| Crystal | Space group | System | Method | Remark | Result |
|---|---|---|---|---|---|
| TiPd$_2$ | I4/mmm, No. 139 | hafnium at the titanium position, substitution level 1/9 | r2SCAN | - | lattice constant a 3.270 Å; lattice constant c 8.674 Å; mean distance from the doped site to its 14 nearest neighbours 2.916 Å; change in volume per atom 1.159 % |
| PtNi2Ag3O6 | C2/m | neutral O vacancy (site 1 of 2), 36-atom cell, from the pure elements | PBEsol | - | defect formation energy 2.20 eV |
| MgLaInSiO$_6$ | I$\bar{4}$, No. 82 | - | WC | doubtful: the cell and its end members may not have kept one structure | energy of mixing from MgLa2SiO6 and MgIn2SiO6 in the I4/m structure 7.841 meV/atom |
| Zr$_3$Al$_2$ (100) surface | P4$_2$/mnm, No. 136 | slab thickness = 7.6 Å | HSE06 | - | work function 3.64 eV |
| Sc$_4$GaAlN$_2$ | P$\bar{6}$m2, No. 187 | - | HSE06 | - | density of states within about 0.2 eV of the Fermi level 0.429 states/eV per atom |
| Cs$_4$TeHI (100) surface | I4mm, No. 107 | slab thickness = 8.5 Å | r2SCAN | - | ionization energy 2.73 eV |
| Fe$_4$RuSi$_7$ | I4/mmm, No. 139 | near configuration | SCAN | - | density of states within about 0.4 eV of the Fermi level 0.325 states/eV per atom |
| TiNiCuAl | Imm2, No. 44 | - | PBEsol | - | bulk modulus 166 GPa |